{"formula": "Mg2Si2PSbAs2", "sg": "C2", "case": "+1.5% biaxial strain in the (001) plane", "xc": "DFT (PBEsol)", "remark": "doubtful", "static relative permittivity": 13.4}
{"formula": "rubidium cesium magnesium bromide RbCsMgBr4", "sg": "I4mm", "xc": "DFT (PBEsol)", "static relative permittivity": 8.5}